DFT results

When an ordered monolayer of the thiol C4H10S (R-SH → RS* + ½ H2, R = butyl) on adsorbate-free Ir(111) surface (packing density 4.49 molecules/nm², 2 per supercell) is calculated with optB88-vdW on rev-vdW-DF2 geometries (remark: not checked against measurements; a thicker slab probably binds a little more strongly), the reaction energy per molecule (from the uncoated surface and the gas, negative if favourable) is -2.01 eV. When the band of the bend of OH bonded to Hf and Zr (the higher in wavenumber of 2 such; one mode per cell) at the reacting site after the step Hf-O-H* + ZrCl4 → Hf-O-ZrCl3* + HCl (earlier: HfCl4 binds at O-H and loses Cl as HCl, then H2O replaces the grafted group's Cl with OH, releasing HCl (three times)) on Q³ α-cristobalite SiO<sub>2</sub>(101) surface (4.9 SiOH nm⁻²) (1.6 nm² surface cell) is calculated with rev-vdW-DF2 (remark: not checked against measurements; the product may have lower forms), the infrared intensity (per cell, field normal to the surface) is 60 km/mol. When an O atom (bonded to 3 In and 1 Zn; to 2 In and 1 Zn without the defect; 3.45 Å from the defect) at an O vacancy (charge 0; the missing O was bonded to 1 Ga and 2 Zn; nearest metals Ga at 1.6 Å, Zn at 1.6 Å, Zn at 2.8 Å, Zn at 3.0 Å and Zn at 3.3 Å) in In-Ga-Zn oxide (amorphous, 2:1:1 metal atomic ratio) is calculated with HSE06 on r²SCAN geometries (remark: such values missed their lab check; a learned potential made the glass), the quadrupole coupling C_Q of ¹⁷O is -1.53 MHz. When interstitial F diffusion in CoAl (space group Pm-3m, No. 221) is calculated with RPBE on rescaled r²SCAN geometries (remark: not checked against measurements; run without spin, though r2SCAN would give the crystal moments), the migration barrier for diffusion in three dimensions (without zero-point energy) is 0.13 eV and the migration barrier for diffusion in three dimensions (with zero-point energy from r2SCAN) is 0.11 eV. We ran PBEsol + a wind-force scattering model on the exchange of a solute Ga atom with a neighboring Al vacancy in Al (space group Fm-3m, No. 225) (jump vector (0, 0.5, 0.5) in fractional coordinates, jump length 2.83 Å) (remark: the same calculation in r2SCAN missed its lab check) and found that its electron-wind coefficient K, the wind's effective charge times the resistivity (negative if pushed along the electron flow) (current along the jump) is -145 μΩ cm. We ran r²SCAN on aluminum substituting for zinc together with added hydrogen near the amorphous Al<sub>2</sub>O<sub>3</sub>/amorphous InGaZn<sub>4</sub>O<sub>7</sub> interface (z = 2.3 Å into amorphous InGaZn<sub>4</sub>O<sub>7</sub>, with z = 0 at interface 1) (remark: one site in one model; shallow levels aren't counted) and found that its stable charge across the gap of amorphous InGaZn4O7 is 2 e. We ran GGA-PBEsol on randomly distributed substitutional Si on Ru sites in RuSi (space group Pm-3m, No. 221) (concentration 12% on the ruthenium sublattice, 6.1 per 100 sites overall) (remark: many defects may have changed form on relaxing; not fully relaxed) and found that its typical distance from Ru to the nearest Ru is 2.90 Å, its typical distance from Ru to the nearest Si is 2.46 Å and its typical distance from Si to the nearest Si is 2.59 Å. We ran r²SCAN+rVV10 on a C atom (bonded to H, 2 C and Mo; one of 12 alike) of gaseous bis(benzene)molybdenum (Mo(C6H6)2) (isolated molecule) and found that its bond length C-H is 1.08 Å, its bond length C-C is 1.42 Å and its bond length C-Mo is 2.28 Å. We ran transition-state theory on rev-vdW-DF2//r²SCAN+rVV10 on the reaction C2H5* + H2 → C2H6 + H* at a full inhibitor layer of iodoethane (bound by EtI + H* → C2H5* + HI; 4.5 per nm²) on amorphous Al<sub>2</sub>O<sub>3</sub> with 7.2 OH/nm² (10 Pa gas pressure, 1.11 nm² cell) (remark: r2SCAN+rVV10 missed its lab check on layers' densities and losses; one patch of a glass that a learned potential made; the slab has a lower form; with estimated vibrations) and found that its log10 of the rate constant of the reaction from the adsorbed state in s⁻¹ (250 °C) is -23.5. We ran r²SCAN on bcc Mo Σ5 (210)[001] symmetrical tilt grain boundary with Mg impurity (solute coverage of one atom per 0.89 nm²) (remark: only its sign was checked against measurements) and found that its Rice-Wang change in the work of separation per solute atom (negative if embrittling) (solute left where the cleavage finds it) is -0.69 eV and its change in the work of separation per area (solute left where the cleavage finds it) is -0.12 J/m². We ran BEEF-vdW on rev-vdW-DF2 geometries on an ordered monolayer of the thiol C6HF5S (R-SH → RS* + H*, R = pentafluorophenyl, H* on a surface anion) on clean monoclinic HfO<sub>2</sub>(-111) (packing density 3.44 molecules/nm², 3 per supercell) (remark: not checked against measurements) and found that its reaction energy per molecule (from the uncoated surface and the gas, negative if favourable) is -1.08 eV. We ran rev-vdW-DF2 on CCCCC* on Al-terminated θ-CuAl<sub>2</sub>(001) (remark: this method missed its lab check; the surface itself rearranges) and found that its formation energy (against CH4(g) and H2(g)) is 8.69 eV. When hexafluoroacetylacetone (enol) adsorbed on bare rutile TiO2(110) (adsorbed without dissociation, 0.87/nm²) is calculated with rev-vdW-DF2//r²SCAN+rVV10 (remark: not checked against measurements; depends on the slab's thickness; at best metastable, as a reacted form is lower in r2SCAN+rVV10), the adsorption energy (negative if bound) is -1.30 eV. When a Zn atom (neighbours O at 1.97, 2.02, 2.03 and 2.21 Å; H at 1.75 Å; nearest metal Zn at 2.85 Å; 1.75 Å from the defect) at interstitial H (charge -1; as H on metal; nearest metals Zn at 1.8 Å, In at 1.8 Å, In at 2.6 Å, In at 3.2 Å and Ga at 3.3 Å) in amorphous InGaZnO4 is calculated with LAK on r²SCAN geometries (remark: such values missed their lab check; a learned potential made the glass; usually not the lowest form at this charge; includes a lasting rearrangement of the glass; the sign means little, as η is near 1), the quadrupole coupling C_Q of ⁶⁷Zn is 15.0 MHz and the field-gradient asymmetry η is 0.95. We ran PBEsol + Boltzmann transport on flat, adsorbate-free fcc Rh(111) surface (in-plane cell area 100 Å²) (remark: the same calculation in r2SCAN missed its lab check) and found that its diffuseness 1 - p of electron scattering (share of drift momentum lost, 0 if specular) is 0.623, its added resistivity times thickness per surface of a thick film is 3.25 μΩ cm nm, its diffuseness 1 - p of electron scattering (share of drift momentum lost, 0 if specular) (before relaxation) is 0.623 and its added resistivity times thickness per surface of a thick film (if it were fully diffuse) is 5.22 μΩ cm nm. When gaseous Mo(C2Me2)(CO)5 (C2Me2: 2-butyne) is calculated with PBE0-D3(BJ), the shortest Mo-C distance (centre to ligand) is 1.977 Å, the longest Mo-C distance (centre to ligand) is 2.476 Å, the intrinsic atomic orbital charge on the central Mo is 0.28 e and the Bader charge on the central Mo is 1.31 e. We ran HSE06 on r²SCAN geometries on GaAs (space group F-43m) doped with O to 1.4×10²¹ cm⁻³ (6.25% substitution of As) (neutral dopants in a periodic supercell, undoped r2SCAN lattice parameters, without SOC) (remark: not checked against measurements; its carriers are neither clearly free nor bound) and found that its shift of the valence band edge on doping (aligned at the host's cores) is -0.154 eV, its spectral weight kept by the valence band edge is 85 % and its share of the valence band edge on O is 1.9 %. When an O atom (bonded to 3 In and 1 Ga; 2.66 Å from the defect) at an O vacancy holding one H (charge +1; as H on metal; the missing O was bonded to 2 In, 1 Ga and 1 Zn; nearest metals Ga at 2.0 Å, Zn at 2.2 Å, In at 2.4 Å, In at 2.6 Å and In at 2.8 Å) in In-Ga-Zn oxide (amorphous, 4:1:1 metal atomic ratio) is calculated with r²SCAN (remark: not checked against measurements; a learned potential made the glass; without the cell's charged background, about 0.2 eV higher per unit of positive charge; with the core hole its sign may differ), the initial-state O 1s binding-energy shift (relative to its element's mean in the defect-free film) is 0.07 eV and the initial-state O 1s binding-energy shift (relative to the same atom without the defect) is 0.16 eV. When the reaction Ru(EtCp)2 → C14H17Ru* + H* (by C-H scission; Ru(EtCp)2 = bis(ethylcyclopentadienyl)ruthenium) at a full inhibitor layer of hexamethyldisilazane (bound by SiMe3(NHSiMe3) → Si2C6H18N* + ½ H2; 1.9 per nm²) on Ru(0001) (clean surface) (surface cell area 1.57 nm²) is calculated with r²SCAN+rVV10, the Bader charge of the reacting C atom at the transition state is -0.16 e and the Bader charge of the reacting H atom at the transition state is -0.06 e. We ran PBEsol ΔSCF on r²SCAN+rVV10 geometries on bare Co(0001) (remark: its calibration, in a metal, may not carry over) and found that its core-level Co 2p3/2 binding energy (interior line, in the bulk, from the Fermi level, calibrated to one measured line) is 778.35 eV. When RbAu<sub>4</sub>In<sub>6</sub> (space group P-6m2, No. 187) (r2SCAN-relaxed structure) is calculated with LAK + Boltzmann transport with a constant mean free path (remark: not checked against measurements), the transverse orbital magnetoresistance Δρ/ρ (averaged over three axes, with field times mean free path at 100 T nm) is 3.7 %, the transverse orbital magnetoresistance Δρ/ρ (averaged over three axes, with field times mean free path at 1000 T nm) is 81 %, the longitudinal orbital magnetoresistance Δρ/ρ (averaged over three axes, with field times mean free path at 100 T nm) is 1.4 % and the longitudinal orbital magnetoresistance Δρ/ρ (averaged over three axes, with field times mean free path at 1000 T nm) is 22 %. When glide on (110) with slip vector 1/2[1-11] in RhAl (space group Pm-3m, No. 221) (3% tensile strain normal to the plane, including the work done against the constant normal stress) is calculated with PBEsol on r²SCAN geometries (remark: not checked against measurements; the energy rises all the way to the end), the unstable stacking fault energy (relaxed only along the normal) is 941 mJ/m². When the aqueous conversion of [Sb(OH)(H2O)4]²⁺ (distorted square pyramidal, singlet) to [Sb(OH)(H2O)5]²⁺ (pentagonal pyramidal, singlet) (mass-balanced with liquid-phase water) is calculated with LC-ωPBE-D3(BJ)/SMD//B3LYP-D4 with no outer waters (remark: not checked against measurements), the standard Gibbs energy change at 25 °C is 2.7 kJ/mol. We ran DD-RSH-CAM on Ta<sub>Ga</sub> in monoclinic Ga<sub>2</sub>O<sub>3</sub> (4i site, CN = 6 (O), mean d = 2.00 Å) and found that its distance from the Ta atom to its nearest neighbour, O (charge +2) is 1.91 Å, its displacement of the Ta atom from the lattice site (charge +2) is 0.04 Å, its distance from the Ta atom to its nearest neighbour, O (charge +1) is 1.97 Å and its displacement of the Ta atom from the lattice site (charge +1) is 0.02 Å. We ran RPBE on rescaled rev-vdW-DF2 geometries on the Pt_Ir defect 2.3 Å beneath the Al/Ir-terminated (110) surface of IrAl (remark: the same calculation in rev-vdW-DF2 missed its lab check on pure metals) and found that its substitution energy (Pt taken from solid Pt, Ir returned to solid Ir) is -0.13 eV and its segregation energy (from the like site 4.4 Å deep, negative if this site is favored) is -0.32 eV. We ran rev-vdW-DF2//r²SCAN+rVV10 on the reaction Mo(cht)(CO)3 → Mo(cht)(CO)2* + CO* (Mo(cht)(CO)3 = tricarbonyl(cycloheptatriene)molybdenum) on clean TiN(100) (surface cell area 1.16 nm²) (remark: r2SCAN+rVV10 missed its lab check on barriers) and found that its transition-state energy (relative to the separated reactants) is -0.58 eV. When the reaction N-H* + HfCl4 → N-HfCl3* + HCl at a full inhibitor layer of benzotriazole (bound by benzotriazole + NH2* → C6H4N3* + NH3; 3.4 per nm²), less one molecule per cell, on a-Si<sub>3</sub>N<sub>4</sub> surface bearing 4.3 NH<sub>2</sub> groups and 4.3 NH groups per nm² (surface cell area 1.16 nm²) is calculated with r²SCAN+rVV10 (remark: not checked against measurements; from a constrained structure, not a true saddle; its edge-sharing tetrahedra may be unusually reactive; one patch of a glass that a learned potential made; the slab has a lower form), the transition-state energy (relative to the separated reactants) is -0.08 eV, the activation barrier (from the adsorbed state) is 1.22 eV and the shift of the transition-state energy by the inhibitor (inhibited less uninhibited surface, each at its best site) is 1.21 eV. When an In atom (with a share of the trapped electrons; neighbours O at 2.12, 2.19, 2.20, 2.23 and 2.29 Å; nearest metal Zn at 3.06 Å; 2.15 Å from the defect) at an O vacancy (charge 0; the missing O was bonded to 2 In and 1 Ga; nearest metals Ga at 1.8 Å, In at 2.1 Å, In at 2.6 Å, In at 3.1 Å and In at 3.2 Å) in In-Ga-Zn oxide (amorphous, 10:1:1 metal atomic ratio) is calculated with LAK on r²SCAN geometries (remark: such values missed their lab check, which had only other elements; a learned potential made the glass; it may ionize in a larger cell), the quadrupole coupling C_Q of ¹¹⁵In is -156 MHz and the field-gradient asymmetry η is 0.62. When the Al monovacancy on the Al termination of D022-type Al<sub>3</sub>Ti(110) (most stable termination, unreconstructed) is calculated with GGA-PBEsol (remark: the same calculation in r2SCAN missed its lab check on pure metals' adatoms), the migration barrier (along [-110]) is 0.65 eV, the activation energy of diffusion, formation plus migration (along [-110], stoichiometric crystal at 300 °C) is 2.00 eV, the migration barrier (across [-110]) is 1.07 eV and the activation energy of diffusion, formation plus migration (across [-110], stoichiometric crystal at 300 °C) is 2.42 eV. We ran r²SCAN+rVV10 on a short-circuited TiN(111)/Al<sub>0.67</sub>Sc<sub>0.33</sub>N(0001)/TiN(111) capacitor with a wurtzite film and N-terminated electrodes (thickness: 8 cation planes, alloy ordering: zigzag chains of the minority cation, electrodes: B1 TiN strained to the film, model: abrupt, single-domain, interface: the one P points to) (remark: not checked against measurements; the electrode is strained by up to 5.6%) and found that its areal density of contacts from the film's Al to the electrode's N is 3.6 per nm², its shortest length of contacts from the film's Al to the electrode's N is 1.97 Å, its mean length of contacts from the film's Al to the electrode's N is 1.97 Å, its areal density of contacts from the film's Sc to the electrode's N is 10.9 per nm², its shortest length of contacts from the film's Sc to the electrode's N is 2.37 Å and its mean length of contacts from the film's Sc to the electrode's N is 2.39 Å. When a wurtzite AlN(0001) thin-film capacitor with its top and bottom Rh(111) electrodes shorted together (t<sub>FE</sub> = 8 cation layers, Rh (fcc) strained to the FE, abrupt interfaces, single domain, P pointing toward higher layer numbers) is calculated with r²SCAN+rVV10 (remark: not checked against measurements), the density of states at the Fermi level in cation plane 1 is 0.012 per eV per cation, the density of states at the Fermi level in cation plane 2 is 0.0012 per eV per cation, the density of states at the Fermi level in cation plane 3 is 0.00015 per eV per cation, the density of states at the Fermi level in cation plane 4 is 2.8e-05 per eV per cation, the density of states at the Fermi level in cation plane 5 is 7.9e-05 per eV per cation and the density of states at the Fermi level in cation plane 6 is 0.00061 per eV per cation. We ran DD-PBE0 on interstitial O in a non-crystalline In-Ga-Zn mixed oxide (In:Ga:Zn = 4:2:3 by moles of metal) (at a site where it rests at charge 0 as a peroxide ion, with O bonded to Ga at 1.96 Å, Zn at 2.07 Å, and O bonded to Zn at 2.19 Å, In at 2.29 Å, In at 2.37 Å) (remark: a learned potential made the glass; not checked against measurements, and a related check on crystals missed; a single hole may be bound too weakly; one site in one model) and found that its transition level below conduction band (0/-1) is 0.08 eV, its transition level below conduction band (-1/-2) is 1.52 eV, its transition level above valence band (0/-1) is 3.02 eV and its transition level above valence band (-1/-2) is 1.57 eV.